Simulation summary

Crystal	Space group	Case	expt.	Functional	Result
ThOBr	R-3m	-	-	r2SCAN+rVV10	E_form -3.0 eV atom⁻¹
LaB3O6	P63	-	-	r2SCAN meta-GGA	computed E_gap 5.2 eV
PbCrSiO5	P-1	-	-	r2SCAN+U	maximum local moment m_max 1.92 Bohr magnetons; magnetization 0.25 T; unsigned degree of spin polarisation at E_F 100 %; FM stabilisation energy against the most favourable competing order 13 meV per magnetic atom
MnS2	P21/c	-	MnS2 (hauerite, Pa-3): formation enthalpy = -223.8 kJ/mol (298 K)	r2SCAN meta-GGA	E_form -0.5 eV atom⁻¹
Ba2Co3O7	P-421m	-	-	r2SCAN+U	D_calc 4.82 g/cc
RbReO4	I-42m	-	-	r2SCAN meta-GGA	total magnetic moment per atom 0.0 Bohr magnetons per atom
beta-Cr2N	P-31m	no spin	Cr2N (P-31m): bulk modulus = 275 GPa	DFT (PBE)	compression modulus 288 GPa
TlGaF4	I4/mcm	-	-	HSE06 hybrid DFT	computed lowest direct bandgap 5.42 eV
TmPd4In3	P4/mmm	-	-	DFT (PBE)	D_calc 10.46 g/cc; energy relative to the most stable decomposition products 16 meV atom⁻¹; N(E_F) 0.43 per eV per atom
TlI	Fm-3m	-	TlI (Cmcm): band gap = 2.8 eV	HSE06 hybrid DFT	computed lowest direct bandgap 2.75 eV
CaPbLa2O6	P21/c	-	-	r2SCAN meta-GGA	D_calc 6.87 g/cc; energy relative to the most stable decomposition products 10 meV atom⁻¹; crystal binding energy relative to isolated atoms 5.82 eV atom⁻¹
LuYAl2O6	P21/m	-	-	r2SCAN meta-GGA	E_form -3.6 eV atom⁻¹
BaHF3	P21/m	-	BaHF3 (phase not stated): density = 4.603 g/cm³	r2SCAN+rVV10	D_calc 4.73 g/cc; energy relative to the most stable decomposition products -42 meV atom⁻¹; crystal binding energy relative to isolated atoms 4.72 eV atom⁻¹
IrBi2	Pnnm	-	-	DFT (PBEsol)	D_calc 13.55 g/cc; N(E_F) 0.40 per eV per atom
BaLa2NiO5	I4/mcm	-	-	DFT (PBE)	D_calc 6.60 g/cc; energy relative to the most stable decomposition products 98 meV atom⁻¹; crystal binding energy relative to isolated atoms 6.02 eV atom⁻¹
EuZrN2	Fd-3m	-	-	r2SCAN meta-GGA	computed E_gap 0.0 eV
Ta3As2Te2	R-3m	-	-	r2SCAN+rVV10	D_calc 10.59 g/cc; energy relative to the most stable decomposition products 62 meV atom⁻¹; crystal binding energy relative to isolated atoms 5.66 eV atom⁻¹; N(E_F) 0.36 per eV per atom
TaMnFe	Cmcm	-	-	r2SCAN meta-GGA	computed E_gap 0.0 eV
zinc-blende InSb	F-43m	-	density = 5.775 g/cm³ (298 K), cohesive energy = 2.8 eV per atom (zincblende)	DFT (PBE)	D_calc 5.38 g/cc; energy relative to the most stable decomposition products -126 meV atom⁻¹; crystal binding energy relative to isolated atoms 2.63 eV atom⁻¹; N(E_F) 0.004 per eV per atom
NaYS2	R-3m	compare: mixture	-	PBE against the same mixture	PBE energy relative to the mixture of competing phases -148 meV atom⁻¹
Sr3P2	Pnma	-	-	r2SCAN meta-GGA	atomic volume 30 Å3/atom
YbPO4	Cmcm	-	-	r2SCAN meta-GGA	D_calc 5.70 g/cc; energy relative to the most stable decomposition products 83 meV atom⁻¹; crystal binding energy relative to isolated atoms 5.79 eV atom⁻¹
Ti2Rh6B	Fm-3m	-	-	DFT (PBEsol)	total magnetic moment per atom 0.0 Bohr magnetons per atom
CuHg2AsSe4	Cm	-	-	r2SCAN meta-GGA	E_form -0.2 eV atom⁻¹